Simulation summary

Formula  Case  Method  Remark  Result
the gas-phase reaction ZnEt2(thf) → ZnEt2 + THF  thf: tetrahydrofuran  PBE0-D3(BJ)  not checked against measurements  reaction enthalpy for bond cleavage at 298 K 27.9 kJ mol⁻¹; entropy of reaction, ΔS_rxn (T = 298 K, P = 1 bar) 166 J/(mol K)
a-InGaZnO (In:Ga:Zn = 2:1:1)  In atom (with a share of the trapped electrons; neighbours O at 2.11, 2.13 and 2.21 Å; nearest metal In at 2.93 Å; 2.74 Å from the defect) at interstitial H (charge -1; as a hydroxyl; nearest metals Ga at 2.5 Å, Ga at 2.6 Å, In at 2.7 Å, In at 2.7 Å and In at 2.8 Å)  LAK on r2SCAN geometries  such values missed their lab check, which had only other elements; a learned potential made the glass; metals trap two of the electrons, and in HSE06 such forms are almost never as stable as charge +1; includes a lasting rearrangement of the glass  ¹¹⁵In C_Q -291 MHz; EFG asymmetry parameter η 0.70
GaP  Ga vacancy (V_Ga), in its lowest form at each charge  r2SCAN  not checked against measurements  elastic dipole P at charge -3, Fermi level at the valence band maximum, with Pij = P δij (positive for expansion of the host) -6.4 eV
W(NH2)⁺ + Cl + 2e⁻ channel in electron ionization of gaseous WCl(NH2)  -  CCSD(T)//ωB97X-D3(BJ)  not checked against measurements; a ground state's spin is unsure  thermodynamic threshold energy at 0 K 11.41 eV